{"compound": "Cd3Ga3Sb3SeS2", "space_group": "No. 8", "method": "mBEEF", "remark": "doubtful: it includes the strain energy of another functional's geometry", "formation energy per atom [eV/atom]": -0.45}